First-principles data

hydrogen interstitial (H_i) in a-In-Ga-Zn-O with In:Ga:Zn = 1:3:2, charge -1, with H bonded to Ga at 1.57 Å, and 2.54 Å from the nearest O; DFT-r2SCAN (remark: a learned potential made the glass; this method's wavenumbers just missed their lab check); wavenumber of the stiffest harmonic H mode: 1873 cm^-1; Q_B(H): -0.44 e
WS2 (2H polytype, P63/mmc) containing 7.7×10²⁰ Cl atoms per cm³ on 2.08% of its S lattice sites, bulk layered crystal, periodic array of neutral dopants, at the undoped r2SCAN+rVV10 lattice, no spin-orbit coupling; LAK on r2SCAN+rVV10 geometries (remark: not checked against measurements; its carriers are neither clearly free nor bound); shift on doping of the fourth-lowest level into which the conduction band edge splits (majority spin): 0.006 eV; spectral weight of the fourth-lowest level into which the conduction band edge splits (majority spin): 25 %
a free-standing (001) film of 6 cation layers cut from non-polar orthorhombic (Pbcn) ZrO2, indexed on a 5.0 × 5.6 × 5.2 Å cell, with 1 H2O taken up on each face per 28 Å² cell; r2SCAN on r2SCAN+rVV10 geometries (remark: not checked against measurements); bulk energy of the parent phase with respect to monoclinic P21/c bulk: 125.9 meV per cation
free pair of neutral fluorine and iron atoms, lowest electronic state found, classical scattering by the repulsive part of the potential, by centre-of-mass energy; scalar-relativistic r2SCAN (remark: not checked against measurements); transport cross section at 100 eV: 2.18 Å²; transport cross section at 300 eV: 1.24 Å²; transport cross section at 1000 eV: 0.620 Å²; transport cross section at 3000 eV: 0.277 Å²